Calculated properties

1. B27 titanium monosilicide, -1% biaxial strain in the (001) plane: optB86b-vdW volume 15 Å³/atom
2. ZnIr2V in P4/mmm, -2% biaxial strain in the (001) plane: vdW-DF-C09 density of states within about 0.2 eV of the Fermi energy 0.772 states/eV per atom, mean magnitude of the group velocity on the Fermi surface 4.963 10⁵ m/s